wurtzite Al0.67Sc0.33N(0001) film sandwiched between two Pt(111) electrodes under short-circuit boundary conditions, 8 cation planes thick, ordered alloy with zigzag chains of the rarer cation, fcc Pt strained to fit the film, abrupt single-domain model, with Ru in place of the metal of the electrode's first plane at its top interface, polarized toward the top interface, at the interface that the polarization points away from; r2SCAN+rVV10 (remark: not checked against measurements); areal density of contacts from the film's N to the electrode's Pt 10.9 per nm²; shortest length of contacts from the film's N to the electrode's Pt 2.09 Å; mean length of contacts from the film's N to the electrode's Pt 2.12 Å; areal density of contacts from the film's Sc to the electrode's Pt 14.5 per nm²; shortest length of contacts from the film's Sc to the electrode's Pt 2.65 Å; mean length of contacts from the film's Sc to the electrode's Pt 3.31 Å
wurtzite AlN(0001) film sandwiched between two Pt(111) electrodes under short-circuit boundary conditions, 8 cation planes thick, fcc Pt strained to fit the film, abrupt single-domain model, with 1 N added for each outermost cation at its top interface, polarized away from the top interface, at the interface that the polarization points away from; r2SCAN+rVV10 (remark: not checked against measurements; an electrode reconstructed); areal density of contacts from the film's N to the electrode's Pt 12.0 per nm²; shortest length of contacts from the film's N to the electrode's Pt 1.95 Å; mean length of contacts from the film's N to the electrode's Pt 1.96 Å